First-principles data

With PET-OMat-S (machine-learned potential), we obtain for monoclinic ordered Ta1.5Nb0.5O5 (space group Cm, #8) (-0.75% (100) biaxial strain) a strain energy E_s of 1.770 meV per atom and a mean in-plane stress σ_∥ (positive = tensile) of -2.436 GPa.
Calculations on a 2D sheet of Mo1 Nb1 Se2 Te2 (biaxial in-plane strain ε = -1.5%) with MACE-MPA-0 (machine-learned potential) yield a strain energy E_s of 4.063 meV per atom and an average in-plane stress (tensile positive) of -1.250 N/m.
With LDA, we obtain for monoclinic Ge2 O8 Si1 W1 (space group C2/m, #12) a lowest zone-centre optic mode frequency (negative when imaginary) of 150.9 1/cm.
Calculations on trigonal ordered In0.5Ga0.25Al0.25N (space group P3m1, #156) (-1.6% (0001) biaxial strain) with PBEsol yield a m_e* of 0.09 m₀.